Calculated properties

HSE gives Ba2Y2O5 (P21/c) (using the Ba2Bi2O5 cell parameters) (remark: doubtful: a control may not isolate what it is meant to, or may not be quite as described) a theoretical lowest direct bandgap of 4.520 eV and a median energy of optical transitions of 8.975 eV.

GGA-PBEsol predicts that BaAlInPo4 (P4222) has an average volume per atom of 37.3 Å³ per atom.

vdW-DF3-opt2 predicts that Ni2In-type strontium hydride has a theoretical lowest direct bandgap of 2.966 eV.

HSEsol predicts that indium(III) oxide (Cmc21) ((001) biaxial strain, ε = -1.5%) has an average electron effective mass of 0.31 m₀. Experimentally, unstrained In2O3 (cubic, Ia-3) has an electron mass of 0.3 m_e.

r²SCAN predicts that K2TeBrCl5 (I4mm) (under uniaxial strain of +2.4% in the [100] direction, other dimensions fixed) has a mean NN distance of 2.800 Å, a minimum first-shell coordination distance d_min of Br of 2.696 Å and a maximum distance from Br to its first-shell neighbors of 2.696 Å.

HSE06+D3(BJ) gives 3R-Ta2CS2 (R-3m) (+3% biaxial strain in the (0001) plane, other dimensions held) a N(E) within ~0.2 eV of EF of 0.244 states/eV per atom, a strain energy of 32.41 meV atom⁻¹ and a ⟨σ∥⟩ (tension positive) of 10.95 GPa.

rVV10 predicts that Pu4BiN3 (Pm-3m) has a formation energy from the elements of -0.35 eV atom⁻¹.

MACE-MPA-0 (machine-learned potential) predicts that SnSi6CGe6 (R3m) has a c44 of 28.31 GPa, an isotropic Poisson ratio (VRH) of 0.299, a Vickers hardness (empirical model) of 5.194 GPa, a longitudinal wave velocity of the polycrystalline aggregate of 5.380 km/s, an aggregate shear-wave velocity VS of 2.881 km/s and a θD from the mean sound velocity of 347.0 K.

HSEsol gives CoAu2In2 (P3m1) (remark: doubtful) an average volume per atom of 19.2 Å³ per atom.

PET-OMat-S (machine-learned potential) predicts that Sc4FeIr (P4/mmm) has a modulus of rigidity (Hill average) of 36.15 GPa, a VRH Young's modulus of 92.99 GPa, a c11 of 157.5 GPa, a c12 of 35.37 GPa, a c13 of 52.42 GPa and a c33 of 81.11 GPa.

AM05 gives TiCu3Al8 (C222) (P = 6 GPa) a theoretical band gap of 0.00 eV.

r²SCAN predicts that C3H9ClSi (P21/m) (+5.4% shear strain between [001] and [010]) (remark: doubtful) has a reciprocal of the direction-averaged inverse hole effective mass of 2.281 m₀.